Calculated properties

compound & symmetry & case & theory & remark & result \\
\hline
Ga1 Ge1 Ru4 Zn2 & P4/mmm & V_Zn⁰ (site 1 of 2), 32-atom cell, μ_i = μ_i(pure element) & r2SCAN+SOC & doubtful: it includes the strain energy of another functional's geometry & formation energy 1.98 eV \\
La1 Lu1 O3 & P3m1 & - & DFT (r2SCAN) & - & lattice constant a 3.766 Å; lattice constant c 5.945 Å; density 8.229 g/cm³; mean distance to the nearest neighbour 2.289 Å; shortest distance between two atoms 2.164 Å \\
RuCo4Al5 & - & (101) film, about 11 Å thick ({510} on the underlying cubic axes), with Cu for the outermost Al & DFT (r2SCAN) & doubtful & density of states within about 0.2 eV of the Fermi level 0.366 states/eV per atom; spin polarisation near the Fermi level -8.10 %; largest spin moment on one atom 1.862 μB \\
Al1 Lu3 O6 & R-3 & Al_Lu⁰, 40 atoms/cell & r2SCAN+D4 & - & theoretical widest gap near the Fermi level 4.774 eV; theoretical gap between filled and empty levels 4.774 eV \\
Co4 Sn6 Y1 & I-42m & - & r2SCAN+rVV10 & - & density of states within about 0.4 eV of the Fermi level 0.542 states/eV per atom \\
Y2RhGa3 & - & (10-10) film, about 14 Å thick (on the ordered crystal's own axes), with Pb for the outermost Ga & hybrid DFT (HSE06) & - & theoretical band gap 0.00 eV \\
Ni5 Pd4(100) surface & I4/mmm & 7.8 Å thin film & hybrid DFT (HSE06) & doubtful: it includes the strain energy of another functional's geometry & surface energy 1.47 J/m2 \\
Hf1 Pt1 Si1 & Pnma & Nb_Hf, on 1 of 8 sublattice sites & PET-OMAD-S+D3(BJ) (machine-learned potential) & - & substitution energy 0.89 eV \\
N4 Nb3 Ta1 & Amm2 & Bi_Nb (site 2 of 3), on 1 of 9 sublattice sites & GAM & - & theoretical gap between filled and empty levels 0.000 eV \\
Ca1 Cl2 O4 & Ccce & 2D sheet, layer count 1 & r2SCAN+D4 & - & ionization potential 4.98 eV \\
full-Heusler HfPd2Sn(110) surface & - & 6.9 Å thin film & DFT (PBEsol) & - & work function 4.34 eV \\
Al5 As1 Se2 Te2 & Immm & - & DFT (PBEsol) & - & formation energy -0.32 eV/atom \\